Task: estimate the r²SCAN+rVV10 result for EuCd2As2 [P-3m1].
Answer: DOS at the Fermi level 0.040 per eV per atom

Task: estimate the r2SCAN result for La2MgIr5B2 [P4/mbm].
Answer: L* 76, CIELAB a* 0.00, CIELAB yellow-blue coordinate b* 5 and C*ab 5

Task: estimate the r2SCAN result for PdAu3F9 [Cc].
Answer: volume per atom 15.6 Å^3/atom

Q: What does r2SCAN give for Y5In3 [Cmmm]?
A: The volume per atom is 28.3 Å^3/atom.

Task: estimate the r2SCAN result for SmPtF7 [P21/c].
Answer: shortest Pt–F distance 1.94 angstrom and shortest Sm–F distance 2.22 angstrom

Task: estimate the r²SCAN+U result for Ca2BiMnO6 [C2/m].
Answer: modulus of the Mn atomic spin moment with SO coupling 3.28 μB

Task: estimate the r²SCAN+rVV10 result for Ba2Ag3SnBi4 [P-4m2].
Answer: volume per atom 30.5 Å^3/atom

Task: estimate the r2SCAN result for BaPd2InSn [P4/nmm].
Answer: plasma energy ħω_p 4.33 eV, square root of the mean-square Fermi velocity 6.30 ×10⁵ m/s, resistivity–mean free path product (ρλ) 17.0 ×10⁻¹⁶ Ω m², minimum plasma frequency 2.42 eV, largest principal plasma frequency 5.02 eV and electrical resistivity times electron mean free path (ρ·λ) for transport along the best axis 12.8 ×10⁻¹⁶ Ω m²

Q: What does r²SCAN+rVV10 give for CsCdNpS3 [Cmcm]?
A: The separation of the two highest valence bands in the VBM spin channel is 0.10 eV.

Q: What does r2SCAN give for Mg4Pd2Ag3 [P-3m1]?
A: The unscreened free-carrier plasma energy ħω_p is 7.71 eV, the minimum unscreened plasma energy over polarizations is 7.62 eV, the localized surface plasmon resonance quality factor −ε1/ε2 at 633 nm is 4.8, the solar absorptance αs (opaque) is 17 %, the visible light transmission (VLT) through a 10 nm film is 60 % and the spectral width of the hyperbolic regime is 0.00 eV.

Task: estimate the r²SCAN shifted to the HSE06 gap result for α'-strontium orthosilicate [Pnma].
Answer: na(589 nm) 1.77, refractive index along the b axis at 589 nm 1.74 and real part of the refractive index for E ∥ c at 589 nm 1.74
In experiments on it, the refractive index is 1.732 (orthorhombic, at 589 nm, middle principal value) and the refractive index is 1.756 (orthorhombic, at 589 nm, greatest principal value).

Task: estimate the r2SCAN result for Hf8Co3Cu [C222].
Answer: DOS at the Fermi level 0.78 per eV per atom